First-principles data

Calculations on the rupture of the Si–N linkage of the Si(NH₂)₂-NH moiety in a ring-shaped silicon nitride model cluster, Si(NH₂)₂NH(SiH₂NH), by the OH⁻ ion in water (3 extra explicit H2O, [etchant] = 1 M, associative pathway) with ωB97M-V/C-PCM//B3LYP-D4 (remark: this method missed its lab check) yield a ΔG_RC relative to isolated reactants (T = 25 °C) of 34.8 kJ/mol, a Gibbs free energy difference ΔG at 25 °C of transition state 1 (Si-O formation accompanied by H transfer) with respect to the sum of the isolated reactants of 53.0 kJ/mol, a ΔG_IM relative to the sum of the isolated reactants (adduct intermediate, T = 25 °C) of 16.0 kJ/mol, a relative Gibbs energy of TS2 (Si-N cleavage and H transfer, 25 °C, separated reactants = 0) of 18.7 kJ/mol and a relative free energy of the product complex (PC) at 25 °C, with the sum of the isolated reactants set to zero of -80.9 kJ/mol.
With ωB97M-V/C-PCM//B3LYP-D4, we obtain for water-induced Si–Cl scission in SiCl₃-Cl under aqueous conditions (microsolvated by 3 additional waters, in pure water, associative channel) (remark: this method missed its lab check) a ΔG_RC relative to isolated reactants (T = 25 °C) of 29.0 kJ/mol, a ΔG‡(TS1) vs. separated reactants (Si–O formation, 25 °C) of 47.8 kJ/mol, a G(first intermediate, adduct) − G(separated reactants) at 25 °C of 20.4 kJ/mol, a Gibbs free energy change from the isolated reactants to the second transition state (hydrogen transfer) at 25 °C of 28.0 kJ/mol, a ΔG of the second intermediate vs. separated reactants (adduct, 25 °C) of 11.0 kJ/mol and a Gibbs energy ΔG of the Si–Cl bond-breaking transition state TS3 at 25 °C referenced to infinitely separated reactants of 14.3 kJ/mol.
Calculations on the aqueous cleavage of the Si-O bond of Si(CH3)-O at a corner of the cage Si4O6, whose other corners bear H (a cluster model of a low-k organosilicate) by H3PO4 (3 further explicit waters, etchant at 1 mol/L, associative path) with LC-ωPBE-D3(BJ)/SMD//B3LYP-D4 (remark: this method missed its lab check) yield a ΔG_RC relative to isolated reactants (T = 25 °C) of 28.6 kJ/mol, a ΔG_IM relative to the sum of the isolated reactants (adduct intermediate, T = 25 °C) of 62.4 kJ/mol, a ΔG(separated reactants → TS2) for Si–O bond cleavage with 2 transfers of H at 25 °C of 65.7 kJ/mol and a relative free energy of the product complex (PC) at 25 °C, with the sum of the isolated reactants set to zero of -48.5 kJ/mol.
Calculations on the aqueous cleavage of the Si-Si bond of SiF2-Si on an edge of a ten-atom cage cut from silicon and capped with H, as on a (100) face (a cluster model of silicon) by F⁻ (3 further explicit waters, etchant at 1 mol/L, associative path) with ωB97M-V/C-PCM//B3LYP-D4 (remark: this method missed its lab check) yield a ΔG_RC relative to isolated reactants (T = 25 °C) of 42.1 kJ/mol, a G(first intermediate, adduct) − G(separated reactants) at 25 °C of -12.3 kJ/mol, a Gibbs energy of the second transition state relative to the separated reactants (Si-O forms and Si-Si breaks, 25 °C) of 26.0 kJ/mol, a relative free energy of the bond-cleaved second intermediate bearing a new group on its center (25 °C, sum of isolated reactants set to zero) of 13.5 kJ/mol, a G(TS3, H transfer) − G(isolated reactants) at 25 °C of 15.0 kJ/mol and a relative free energy of the product complex (PC) at 25 °C, with the sum of the isolated reactants set to zero of -114.8 kJ/mol.
With PBE0-D3(BJ)/SMD//B3LYP-D4, we obtain for the aqueous cleavage of the Si-O bond of Si(OH)3-OAl(OH)3⁻ (a cluster model of a silicate of Al) by H3PO4 (3 extra explicit H2O, [etchant] = 1 M, associative pathway) (remark: this method missed its lab check; includes the metal's uptake of water; the metal may hold too few waters; forms with a further bridge, which can be much lower, were left out) a ΔG_RC relative to isolated reactants (T = 25 °C) of -29.2 kJ/mol, a ΔG‡(TS1) vs. separated reactants (Si–O formation, 25 °C) of 49.5 kJ/mol, a G(first intermediate, adduct) − G(separated reactants) at 25 °C of 34.8 kJ/mol, a Gibbs free energy change from the isolated reactants to the second transition state (hydrogen transfer) at 25 °C of 40.7 kJ/mol, a ΔG of the second intermediate vs. separated reactants (adduct, 25 °C) of 35.8 kJ/mol and a Gibbs energy ΔG of the Si–O bond-breaking transition state TS3 at 25 °C referenced to infinitely separated reactants of 50.9 kJ/mol.
With PBE0-D3(BJ)/SMD//B3LYP-D4, we obtain for the aqueous Si-Si bond oxidation reaction Si(SiH₃)(OH)₂-SiH₃ + H₂O₂ (cluster model of silicon) (with 3 extra water molecules treated explicitly, 1 mol L⁻¹ etchant, oxidation via a multistep mechanism) (remark: this method missed its lab check) a ΔG_RC relative to isolated reactants (T = 25 °C) of 16.3 kJ/mol, a G(first intermediate, adduct) − G(separated reactants) at 25 °C of 70.7 kJ/mol, a Gibbs free energy change from the isolated reactants to the second transition state (hydrogen transfer) at 25 °C of 78.3 kJ/mol, a ΔG of the second intermediate vs. separated reactants (adduct, 25 °C) of 50.4 kJ/mol, a Gibbs energy of the third transition state relative to the separated reactants (Si-O forms, Si-Si breaks, O-O breaks and 3 H transfers, 25 °C) of 76.0 kJ/mol and a relative free energy of the product complex (PC) at 25 °C, with the sum of the isolated reactants set to zero of -512.7 kJ/mol.
With ωB97M-V/C-PCM//B3LYP-D4, we obtain for the aqueous cleavage of the Si-O bond of Si(CH3)3-OSi(OH)3 (a cluster model of a silylated oxide or low-k film) by water (helped by HF) (direct reaction in 1 M etchant without forming an adduct, 3 extra explicit solvent waters) (remark: this method missed its lab check) a ΔG_RC relative to isolated reactants (T = 25 °C) of 34.3 kJ/mol, a Gibbs energy of the transition state relative to the separated reactants (Si-O forms, Si-O breaks and H transfer, 25 °C) of 117.8 kJ/mol and a relative free energy of the product complex (PC) at 25 °C, with the sum of the isolated reactants set to zero of 44.8 kJ/mol.
Calculations on the aqueous cleavage of the Si-F bond of Si(OSiH3)2(OH)-F (a cluster model of fluorinated SiO2) by water (3 further explicit waters, in pure water, associative path) with PBE0-D3(BJ)/SMD//B3LYP-D4 (remark: this method missed its lab check) yield a ΔG_RC relative to isolated reactants (T = 25 °C) of 9.2 kJ/mol, a ΔG‡(TS1) vs. separated reactants (Si–O formation, 25 °C) of 45.0 kJ/mol, a G(first intermediate, adduct) − G(separated reactants) at 25 °C of 34.2 kJ/mol, a Gibbs free energy of TS2 (3 H transfers) relative to the separated reactants at 25 °C of 53.9 kJ/mol, a ΔG of the second intermediate vs. separated reactants (adduct, 25 °C) of 49.9 kJ/mol and a G(TS3) − G(separated reactants) at 25 °C for Si–F bond breaking with 2 H transfers of 63.3 kJ/mol.
Calculations on the aqueous cleavage of the Si-O bond of Si(OH)3-OAl(OH)3⁻ (a cluster model of a silicate of Al) by HF2⁻ (3 extra explicit H2O, [etchant] = 1 M, associative pathway) with PBE0-D3(BJ)/SMD//B3LYP-D4 (remark: this method missed its lab check; continuum solvation is poor at so high a charge; includes the metal's uptake of water; the metal may hold too few waters; forms with a further bridge, which can be much lower, were left out) yield a ΔG_RC relative to isolated reactants (T = 25 °C) of -2.2 kJ/mol, a ΔG‡(TS1) vs. separated reactants (Si–F formation, 25 °C) of 57.8 kJ/mol, a G(first intermediate, adduct) − G(separated reactants) at 25 °C of 53.4 kJ/mol, a Gibbs free energy of TS2 (2 H transfers) relative to the separated reactants at 25 °C of 59.0 kJ/mol, a ΔG of the second intermediate vs. separated reactants (adduct, 25 °C) of 40.0 kJ/mol and a Gibbs energy ΔG of the Si–O bond-breaking transition state TS3 at 25 °C referenced to infinitely separated reactants of 46.1 kJ/mol.
Calculations on the aqueous cleavage of the Si-N bond of Si(OH)2-NH in the ring Si(OH)2NH(SiH2NH) (a cluster model of silicon nitride) by HF2⁻ (3 further explicit waters, etchant at 1 mol/L, associative path) with PBE0-D3(BJ)/SMD//B3LYP-D4 (remark: this method missed its lab check) yield a ΔG_RC relative to isolated reactants (T = 25 °C) of 18.9 kJ/mol, a ΔG‡(TS1) vs. separated reactants (Si–F formation, 25 °C) of 43.9 kJ/mol, a ΔG_IM relative to the sum of the isolated reactants (adduct intermediate, T = 25 °C) of -62.8 kJ/mol, a Gibbs energy of the Si–N cleavage transition state (TS2) at 25 °C measured from the reactants at infinite separation of -47.6 kJ/mol and a relative free energy of the product complex (PC) at 25 °C, with the sum of the isolated reactants set to zero of -104.7 kJ/mol.
Calculations on the aqueous cleavage of the Si-C bond of Si(OH)F2-CH2SiH3 (a cluster model of SiC or SiCO) by water (3 further explicit waters, in pure water, associative path) with ωB97M-V/C-PCM//B3LYP-D4 (remark: this method missed its lab check) yield a ΔG_RC relative to isolated reactants (T = 25 °C) of 17.8 kJ/mol, a ΔG_IM relative to the sum of the isolated reactants (adduct intermediate, T = 25 °C) of 35.0 kJ/mol, a Gibbs energy at 25 °C of the second activated complex (Si–C bond scission and 2 hydrogen transfers) taking the separated reactants as zero of 168.0 kJ/mol and a relative free energy of the product complex (PC) at 25 °C, with the sum of the isolated reactants set to zero of -63.1 kJ/mol.
With ωB97M-V/C-PCM//B3LYP-D4, we obtain for the aqueous cleavage of the Ge-Si bond of Ge(OSiH3)(SiH3)2-SiH3 (a cluster model of SiGe under its native oxide) by HF (direct reaction in 1 M etchant without forming an adduct, 3 extra explicit solvent waters) (remark: this method missed its lab check) a ΔG_RC relative to isolated reactants (T = 25 °C) of 34.2 kJ/mol, a relative Gibbs energy of the TS at 25 °C (Ge-F formation, Ge-Si cleavage and 3 H transfers, separated reactants = 0) of 164.9 kJ/mol and a relative free energy of the product complex (PC) at 25 °C, with the sum of the isolated reactants set to zero of -2.6 kJ/mol.
Calculations on Si–Si bond scission in SiH₃-SiH₃ (Si cluster model) by aqueous HF₂⁻ (3 extra explicit H2O, [etchant] = 1 M, associative pathway) with ωB97M-V/C-PCM//B3LYP-D4 (remark: this method missed its lab check) yield a ΔG_RC relative to isolated reactants (T = 25 °C) of 32.3 kJ/mol, a ΔG‡(TS1) relative to separated reactants (Si–F formation + 2 H transfers, 25 °C) of 70.8 kJ/mol, a G(first intermediate, adduct) − G(separated reactants) at 25 °C of 62.2 kJ/mol, a relative free energy of the bond-cleaved second intermediate bearing a new group on its center (25 °C, sum of isolated reactants set to zero) of 86.8 kJ/mol, a ΔG(INT3) vs. separated reactants (bond broken, new group on the center, 25 °C) of 93.4 kJ/mol and a relative free energy of the product complex (PC) at 25 °C, with the sum of the isolated reactants set to zero of -74.8 kJ/mol.
Calculations on the aqueous cleavage of the Si-H bond of SiH(SiH3)2-H (a cluster model of silicon) by HF2⁻ (1 further explicit water, etchant at 1 mol/L, associative path) with LC-ωPBE-D3(BJ)/SMD//B3LYP-D4 (remark: this method missed its lab check; with so few waters the separated reactants lie too high, so the etchant seems too reactive) yield a ΔG_RC relative to isolated reactants (T = 25 °C) of 35.7 kJ/mol, a ΔG‡(TS1) vs. separated reactants (Si–F formation, 25 °C) of 74.0 kJ/mol, a ΔG_IM relative to the sum of the isolated reactants (adduct intermediate, T = 25 °C) of 70.4 kJ/mol, a Gibbs energy of the second transition state relative to the separated reactants (Si-F forms, Si-H breaks and H transfer, 25 °C) of 97.0 kJ/mol and a relative free energy of the product complex (PC) at 25 °C, with the sum of the isolated reactants set to zero of -34.4 kJ/mol.
Calculations on the rupture of the Si–N bond of Si(NH₂)₃-NHSiH₃ (a model cluster for silicon nitride) by a water molecule with the aid of the F⁻ anion in aqueous solution (3 extra explicit H2O, [etchant] = 1 M, associative pathway) with ωB97M-V/C-PCM//B3LYP-D4 (remark: this method missed its lab check) yield a ΔG_RC relative to isolated reactants (T = 25 °C) of 32.7 kJ/mol, a ΔG‡(TS1) relative to separated reactants (Si–O formation + 2 H transfers, 25 °C) of 95.3 kJ/mol, a G(first intermediate, adduct) − G(separated reactants) at 25 °C of 28.0 kJ/mol, a Gibbs free energy change from the isolated reactants to the second transition state (hydrogen transfer) at 25 °C of 65.4 kJ/mol, a ΔG of the second intermediate vs. separated reactants (adduct, 25 °C) of 67.1 kJ/mol and a Gibbs energy of the third reaction intermediate (adduct) minus the summed Gibbs energies of the individual reactants at 25 °C of 61.2 kJ/mol.
Calculations on aqueous Sc-O scission with HF as the etching species (Sc(OH)F(H₂O)-OSc(OH)₂(H₂O) cluster for Sc₂O₃) (3 extra explicit H2O, [etchant] = 1 M, incoming ligand coordinates to the metal first) with ωB97M-V/SMD//B3LYP-D4 (remark: this method missed its lab check; includes the metal's uptake of water; the metal may hold too few waters; forms with a further bridge, which can be much lower, were left out) yield a ΔG_RC relative to isolated reactants (T = 25 °C) of -76.9 kJ/mol, a ΔG‡(TS1) vs. separated reactants (Sc–F formation, 25 °C) of -40.4 kJ/mol, a ΔG(INT) relative to isolated reactants (bond unbroken, new metal-bound group other than H₂O, T = 25 °C) of -104.4 kJ/mol, a Gibbs energy of the Sc–O cleavage transition state (TS2) at 25 °C measured from the reactants at infinite separation of -60.9 kJ/mol and a relative free energy of the product complex (PC) at 25 °C, with the sum of the isolated reactants set to zero of -91.4 kJ/mol.
With ωB97M-V/SMD//B3LYP-D4, we obtain for the aqueous cleavage of the Si-O bond of Si(OH)2-O in the ring Si(OH)2O(SiH2O)3 (a cluster model of SiO2) by HF with H3O⁺ (3 further explicit waters, etchant at 1 mol/L, its parts already together, associative path) (remark: this method missed its lab check) a ΔG_RC relative to isolated reactants (T = 25 °C) of 24.9 kJ/mol, a ΔG‡(TS1) relative to separated reactants (Si–F formation + 3 H transfers, 25 °C) of 59.2 kJ/mol, a ΔG_IM relative to the sum of the isolated reactants (adduct intermediate, T = 25 °C) of 25.9 kJ/mol, a ΔG(separated reactants → TS2) for Si–O bond cleavage with 2 transfers of H at 25 °C of 53.6 kJ/mol and a relative free energy of the product complex (PC) at 25 °C, with the sum of the isolated reactants set to zero of 16.8 kJ/mol.
Calculations on Si–O bond cleavage in SiF₃-OSiH₃ (SiO₂ cluster model) by HF with HCl in aqueous solution (microsolvated by 3 additional H2O, c(preassociated etchant) = 1 mol/L, associative path) with LC-ωPBE-D3(BJ)/SMD//B3LYP-D4 (remark: this method missed its lab check) yield a ΔG_RC relative to isolated reactants (T = 25 °C) of 24.9 kJ/mol, a Gibbs free energy difference ΔG at 25 °C of transition state 1 (Si-F formation accompanied by H transfer) with respect to the sum of the isolated reactants of 40.2 kJ/mol, a G(first intermediate, adduct) − G(separated reactants) at 25 °C of 28.4 kJ/mol, a ΔG of the second intermediate vs. separated reactants (adduct, 25 °C) of 37.9 kJ/mol, a Gibbs energy of the third reaction intermediate (adduct) minus the summed Gibbs energies of the individual reactants at 25 °C of 17.2 kJ/mol and a G_rel of TS4 (Si-O scission, H transfer, T = 25 °C, isolated reactants as zero) of 44.6 kJ/mol.
Calculations on the aqueous cleavage of the Si-Sn bond of SiF3-SnH3 (a cluster model of SiGeSn) by HF2⁻ (3 further explicit waters, etchant at 1 mol/L, associative path) with LC-ωPBE-D3(BJ)/SMD//B3LYP-D4 (remark: this method missed its lab check) yield a ΔG_RC relative to isolated reactants (T = 25 °C) of 23.7 kJ/mol, a G(first intermediate, adduct) − G(separated reactants) at 25 °C of -6.6 kJ/mol, a ΔG_TS2 (Si-F bond forming + H transfer, T = 25 °C, relative to the free reactants) of 13.3 kJ/mol, a ΔG of the second intermediate vs. separated reactants (adduct, 25 °C) of -4.1 kJ/mol, a Gibbs energy ΔG of the Si–Sn bond-breaking transition state TS3 at 25 °C referenced to infinitely separated reactants of 18.0 kJ/mol and a ΔG(INT3) vs. separated reactants (bond broken, new group on the center, 25 °C) of 4.8 kJ/mol.
Calculations on the aqueous cleavage of the Si-O bond of SiF2-O in the ring SiF2O(SiH2O)3 (a cluster model of SiO2) by water (helped by H3PO4) (3 extra explicit H2O, [etchant] = 1 M, associative pathway) with ωB97M-V/SMD//B3LYP-D4 (remark: this method missed its lab check) yield a ΔG_RC relative to isolated reactants (T = 25 °C) of 20.3 kJ/mol, a ΔG‡(TS1) vs. separated reactants (Si–O formation, 25 °C) of 45.4 kJ/mol, a G(first intermediate, adduct) − G(separated reactants) at 25 °C of 30.8 kJ/mol, a Gibbs free energy of TS2 (2 H transfers) relative to the separated reactants at 25 °C of 44.6 kJ/mol, a ΔG of the second intermediate vs. separated reactants (adduct, 25 °C) of 29.9 kJ/mol and a G(TS3) − G(separated reactants) at 25 °C for Si–O bond breaking with 2 H transfers of 53.4 kJ/mol.
Calculations on Si–N bond scission by HF in water for the SiH₃–NHSiH₃ cluster model of H-rich SiN_x or polysilazane (3 extra explicit H2O, [etchant] = 1 M, associative pathway) with LC-ωPBE-D3(BJ)/SMD//B3LYP-D4 (remark: this method missed its lab check) yield a ΔG_RC relative to isolated reactants (T = 25 °C) of 29.7 kJ/mol, a ΔG‡(TS1) vs. separated reactants (Si–F formation, 25 °C) of 56.6 kJ/mol, a ΔG_IM relative to the sum of the isolated reactants (adduct intermediate, T = 25 °C) of -16.6 kJ/mol, a Gibbs energy of the Si–N cleavage transition state (TS2) at 25 °C measured from the reactants at infinite separation of -0.2 kJ/mol and a relative free energy of the product complex (PC) at 25 °C, with the sum of the isolated reactants set to zero of -13.4 kJ/mol.
With ωB97M-V/C-PCM//B3LYP-D4, we obtain for the aqueous cleavage of the Si-C bond of SiF-CH2 at a corner of the cage Si4(CH2)6, whose other corners bear H (a cluster model of SiC) by HF2⁻ (3 extra explicit H2O, [etchant] = 1 M, associative pathway) (remark: this method missed its lab check) a ΔG_RC relative to isolated reactants (T = 25 °C) of 38.5 kJ/mol, a ΔG‡(TS1) vs. separated reactants (Si–F formation, 25 °C) of 102.2 kJ/mol, a ΔG_IM relative to the sum of the isolated reactants (adduct intermediate, T = 25 °C) of 97.6 kJ/mol, a ΔG of TS2 vs. separated reactants (Si–C cleavage + H transfer, 25 °C) of 164.9 kJ/mol and a relative free energy of the product complex (PC) at 25 °C, with the sum of the isolated reactants set to zero of -21.6 kJ/mol.
Calculations on the aqueous cleavage of the Si-Si bond of SiH2(OH)-SiH2PH2 (a cluster model of phosphorus-doped silicon) by HF2⁻ (3 extra explicit H2O, [etchant] = 1 M, associative pathway) with LC-ωPBE-D3(BJ)/SMD//B3LYP-D4 (remark: this method missed its lab check) yield a ΔG_RC relative to isolated reactants (T = 25 °C) of 23.5 kJ/mol, a ΔG‡(TS1) relative to separated reactants (Si–F formation + 2 H transfers, 25 °C) of 63.3 kJ/mol, a G(first intermediate, adduct) − G(separated reactants) at 25 °C of 38.8 kJ/mol, a free energy of the second transition state (Si–Si bond breaking with hydrogen transfer) with respect to the isolated reactants at 25 °C of 88.0 kJ/mol, a relative free energy of the bond-cleaved second intermediate bearing a new group on its center (25 °C, sum of isolated reactants set to zero) of 73.8 kJ/mol and a relative free energy of the product complex (PC) at 25 °C, with the sum of the isolated reactants set to zero of -87.3 kJ/mol.
Calculations on the aqueous cleavage of the Si-Si bond of SiH(OSiH3)2-SiH3 (a cluster model of silicon's native oxide) by water (microsolvated by 3 additional waters, in pure water, associative channel) with r2SCAN-D4/SMD//B3LYP-D4 (remark: this method missed its lab check) yield a ΔG_RC relative to isolated reactants (T = 25 °C) of 25.7 kJ/mol, a ΔG‡(TS1) relative to separated reactants (Si–O formation + 2 H transfers, 25 °C) of 69.6 kJ/mol, a G(first intermediate, adduct) − G(separated reactants) at 25 °C of 64.5 kJ/mol, a Gibbs energy change from the separated reactants to transition state 2 (Si–Si bond scission) at 25 °C of 92.9 kJ/mol, a relative free energy of the bond-cleaved second intermediate bearing a new group on its center (25 °C, sum of isolated reactants set to zero) of 57.1 kJ/mol and a relative free energy of the product complex (PC) at 25 °C, with the sum of the isolated reactants set to zero of -101.6 kJ/mol.